First-principles data

r2SCAN+U+rVV10 predicts that VI2·2H2O (P-1) has a V_zz(V) of -4.80 ×10²¹ V/m², an asymmetry parameter of the electric field gradient at V of 0.15, a size of the V NMR quadrupolar coupling C_Q of 6.03 MHz, a highest V NQR frequency of 1.29 MHz, a V_zz(O) of -15.3 ×10²¹ V/m² and an asymmetry parameter of the electric field gradient at O of 0.66.

DFT (r2SCAN) gives Ag1 Al2 La3 (P4/mmm) a V_zz(Al) of -1.58 ×10²¹ V/m², an asymmetry parameter of the electric field gradient at Al of 0.00, a size of the Al NMR quadrupolar coupling C_Q of 5.59 MHz and a highest Al NQR frequency of 1.68 MHz.

DFT (r2SCAN) gives Hf2 Ti1 Zn1 (P4/mmm) a V_zz(Hf) of -0.24 ×10²¹ V/m², an asymmetry parameter of the electric field gradient at Hf of 0.00, a size of the Hf NMR quadrupolar coupling C_Q of 19.4 MHz, a highest Hf NQR frequency of 4.16 MHz, a V_zz(Ti) of 2.95 ×10²¹ V/m² and an asymmetry parameter of the electric field gradient at Ti of 0.00.

r2SCAN+rVV10 predicts that Ag1 As2 Au1 Sr2 (P-6m2) has a V_zz(Sr) of -0.17 ×10²¹ V/m², an asymmetry parameter of the electric field gradient at Sr of 0.00, a size of the Sr NMR quadrupolar coupling C_Q of 1.22 MHz, a highest Sr NQR frequency of 0.203 MHz, a V_zz(Ag) of 21.2 ×10²¹ V/m² and an asymmetry parameter of the electric field gradient at Ag of 0.00.

DFT (r2SCAN) gives Al1 Pt6 Sc5 (Immm) a V_zz(Al) of -0.47 ×10²¹ V/m², an asymmetry parameter of the electric field gradient at Al of 0.49, a size of the Al NMR quadrupolar coupling C_Q of 1.66 MHz and a highest Al NQR frequency of 0.478 MHz.

DFT (r2SCAN) gives Cs1 Ir1 O12 P4 (P2₁) a V_zz(Cs) of -7.72 ×10²¹ V/m², an asymmetry parameter of the electric field gradient at Cs of 0.97, a size of the Cs NMR quadrupolar coupling C_Q of 0.640 MHz and a highest Cs NQR frequency of 0.123 MHz.

DFT (r2SCAN) gives Ge1 La4 O1 Sn1 (Cmcm) a V_zz(Sn) of 4.14 ×10²¹ V/m², an asymmetry parameter of the electric field gradient at Sn of 0.56, a V_zz(Ge) of 3.82 ×10²¹ V/m², an asymmetry parameter of the electric field gradient at Ge of 0.46, a size of the Ge NMR quadrupolar coupling C_Q of 18.1 MHz and a highest Ge NQR frequency of 2.96 MHz.

DFT (r2SCAN) predicts that Pt2NiAl (P4/mmm) has a V_zz(Ni) of 1.29 ×10²¹ V/m², an asymmetry parameter of the electric field gradient at Ni of 0.00, a size of the Ni NMR quadrupolar coupling C_Q of 5.05 MHz, a highest Ni NQR frequency of 2.52 MHz, a V_zz(Al) of -0.20 ×10²¹ V/m² and an asymmetry parameter of the electric field gradient at Al of 0.00.